Simulation summary

## Eu2CuTe4 (P-4m2, #115)
r2SCAN+rVV10 results
closest Cu–Te contact distance: 2.62 Å
shortest Te–Te bond length: 3.15 Å
closest Eu–Cu contact distance: 3.24 Å

## Pd4Pt2In (C2/m)
r²SCAN results
N(E_F) including spin-orbit coupling: 0.76 per eV per atom

## NiIr3 (C2/m, #12)
r²SCAN results
saturation magnetisation μ_0M_s: 0.22 T
Fermi-level spin polarization: -25 %

## Cu3S2F2 (P21/c)
r²SCAN results
bulk modulus divided by modulus of rigidity: 3.21
longitudinal sound velocity v_L: 4.21 km/s
transverse sound velocity: 1.97 km/s
Debye sound velocity v_D: 2.22 km/s
Debye temperature: 266 K
glass limit of κ_lat: 0.73 W m-1 K-1

## ScTi2GaN (P4/mmm)
r²SCAN results
number of electrons in occupied 4p states per Ga atom: 2.7
mean energy of the filled gallium 4p states measured from the Fermi level: -2.48 eV
number of electrons in occupied 2p states per N atom: 4.2
mean energy of the filled nitrogen 2p states measured from the Fermi level: -5.31 eV

## Y3Cu2In (P4/mmm, #123)
r²SCAN results
absorptive part of the interband relative permittivity at 0.5 eV: 51
absorptive part of the interband relative permittivity at 0.75 eV: 29
absorptive part of the interband relative permittivity at 1 eV: 17
absorptive part of the interband relative permittivity at 1.25 eV: 16
absorptive part of the interband relative permittivity at 1.5 eV: 17
absorptive part of the interband relative permittivity at 2 eV: 14

## NiMn(SeO4)2 (P-3m1, #164)
r2SCAN+U results
G-modulus: 31.0 GPa
Young's modulus: 84.0 GPa
Poisson ratio: 0.35
crystallographic density D_x: 4.30 g/cm3
bulk modulus (K): 90.2 GPa
universal elastic anisotropy index: 1.4

## Ba4CaAl5Sn (P-6m2, #187)
r²SCAN results
⟨ε_2^inter⟩ (800–2500 nm): 23